Calculated properties

With r2SCAN on r2SCAN+rVV10 geometries, we obtain for a C atom (bonded to O and 2 C, and to O of the surface) of intact adsorbed hexafluoroacetylacetone (enol) on F/a-HfO2 at 6.7 F atoms nm⁻² (coverage 0.84 per nm²) (remark: one small patch, and a learned potential made the glass; the surface is metastable, as it has a lower form; a bond of the surface opens) a Bader effective charge of carbon in the ground state of 1.15 e, a Q_Bader of C (final state, incl. core-hole charge) of 0.02 e and a ΔN_Bader of the adsorbate (core-hole state minus ground state, overestimates charge transfer) of 0.61.
Calculations on the etch step (*O)3SiF + HF(g) + NH3(g) → (*O)2SiF2 + *OH + NH3(g) (HF breaking the Si-O back bond, with NH3 as the proton's relay) on hydroxylated (101) surface of α-cristobalite SiO2 with 4.9 single silanol groups nm⁻² (1.63 nm² cell) with ωB97M-V//r2SCAN+rVV10 (remark: not checked against measurements) yield a ΔEr from isolated reactants to desorbed products of 0.13 eV, a reaction energy from the separated reactants to the separated products, at the best site found of -0.42 eV and a reaction energy with products still adsorbed, relative to the separated reactants of -0.48 eV.